Calculated properties

Calculations on C22H14N2 (space group P21/c) (at 3 GPa) with rVV10 (remark: without LO-TO splitting) yield a top zone-centre optical mode of 3424 cm-1.

Calculations on Na3ClBr2 (space group P-3m1) with DFT (LDA) (remark: without LO-TO splitting) yield a top zone-centre optical mode of 228 cm-1.

Calculations on TiV2C2 (space group Immm) with PET-MAD-S 1.6 (machine-learned potential) (remark: without LO-TO splitting) yield a top zone-centre optical mode of 645 cm-1.

Calculations on HgHO (space group C2/m) with rev-vdW-DF2 (remark: without LO-TO splitting) yield a top zone-centre optical mode of 4165 cm-1.

With Stillinger-Weber (force field), we obtain for CdZn3S3Se (space group Amm2) (remark: without LO-TO splitting) a top zone-centre optical mode of 449 cm-1.

With DFT (LDA), we obtain for NaUO4 (space group R-3m) (remark: without LO-TO splitting) a top zone-centre optical mode of 744 cm-1.

Calculations on C8H12 (space group C2/c) with PET-MAD-S 1.6+D3(BJ) (machine-learned potential) (remark: without LO-TO splitting) yield a top zone-centre optical mode of 3199 cm-1.

With SevenNet-0 (machine-learned potential), we obtain for KGaOSe (space group Pmm2) (remark: without LO-TO splitting) a top zone-centre optical mode of 395 cm-1.

Calculations on TaNiSi2 (space group Cmcm) with DFT-PBEsol (remark: doubtful: it relaxed to a cell whose proportions differ from the given one's by over 8%; without LO-TO splitting) yield a top zone-centre optical mode of 526 cm-1.

Calculations on NiPd3 (space group Cmmm) with DFT-PBEsol (remark: without LO-TO splitting) yield a top zone-centre optical mode of 270 cm-1.

With DFT-PBEsol, we obtain for Ca2PtAu (space group Amm2) (+1.2% [100] uniaxial strain) (remark: without LO-TO splitting) a top zone-centre optical mode of 209 cm-1.

Calculations on InHf3Bi5 (space group P6/mmm) with PET-OMat-S (machine-learned potential) (remark: without LO-TO splitting) yield a top zone-centre optical mode of 150 cm-1.

With DFT-PBEsol, we obtain for LaIr2GeSi (space group I4mm) (remark: without LO-TO splitting) a top zone-centre optical mode of 379 cm-1.

Calculations on Mn4NO (space group I41md) with PET-OMat-S (machine-learned potential) (remark: not the ground state; doubtful: it relaxed to a cell whose proportions differ from the given one's by over 8%; without LO-TO splitting) yield a top zone-centre optical mode of 421 cm-1.

With PET-OMat-S (machine-learned potential), we obtain for Rb2GeBr2I2 (space group I4/mmm) (remark: without LO-TO splitting) a top zone-centre optical mode of 89 cm-1.

Calculations on Au5SnSb (space group P4/mmm) with SevenNet-0 (machine-learned potential) (remark: without LO-TO splitting) yield a top zone-centre optical mode of 106 cm-1.

Calculations on HfAlN (space group P4/nmm) with PET-OMat-S (machine-learned potential) (remark: without LO-TO splitting) yield a top zone-centre optical mode of 465 cm-1.

With r²SCAN+D4, we obtain for XeCl2 (space group I4/mmm) (remark: without LO-TO splitting) a top zone-centre optical mode of 509 cm-1.

Calculations on Ca3La3As2PS3 (space group Cm) with PET-MAD-S 1.6 (machine-learned potential) (remark: without LO-TO splitting) yield a top zone-centre optical mode of 244 cm-1.

Calculations on RbKSnCl6 (space group I-4) with DFT-PBEsol (remark: without LO-TO splitting) yield a top zone-centre optical mode of 300 cm-1.

Calculations on C20H13Br2Sb (space group P-1) with PET-OMat-S+D3(BJ) (machine-learned potential) (remark: doubtful: it relaxed to a cell whose proportions differ from the given one's by over 8%; without LO-TO splitting) yield a top zone-centre optical mode of 3143 cm-1.

With SevenNet-0 (machine-learned potential), we obtain for TaMo8 (space group I4/mmm) (remark: without LO-TO splitting) a top zone-centre optical mode of 198 cm-1.

With MACE-MPA-0 (machine-learned potential), we obtain for Hf6GaAl (space group P-6m2) (remark: without LO-TO splitting) a top zone-centre optical mode of 219 cm-1.

Calculations on BaIr2Ga5 (space group Immm) with PET-OMAD-S (machine-learned potential) (remark: without LO-TO splitting) yield a top zone-centre optical mode of 323 cm-1.